1. [Co(CH2N5)(H2O)5]2+ in water, octahedral, quintet, ligand bound by 1 ring N; ligand, in any protonation state: 5-aminotetrazolate: B3LYP-D4/C-PCM with no outer waters (remark: a ligand is largely a radical, so the oxidation state is only formal) Co–N(ring) bond length 2.127 angstrom, shortest Co–OH2 bond length 2.099 angstrom, maximum Co–O(water) bond length 2.169 angstrom
2. [Co(C6H5N3)(H2O)5]2+ in water, octahedral, quartet, ligand bound by 1 ring N, protonated at ring N; ligand, in any protonation state: benzotriazole: B3LYP-D4/C-PCM with no outer waters Co–N(ring) bond length 2.103 angstrom, shortest Co–OH2 bond length 2.126 angstrom, maximum Co–O(water) bond length 2.145 angstrom
3. [Co(C6H4N3)(H2O)5]2+ in water, octahedral, quintet, ligand bound by 1 ring N; ligand, in any protonation state: benzotriazole: B3LYP-D4/C-PCM with no outer waters (remark: a ligand is largely a radical, so the oxidation state is only formal) Co–N(ring) bond length 2.098 angstrom, shortest Co–OH2 bond length 2.117 angstrom, maximum Co–O(water) bond length 2.137 angstrom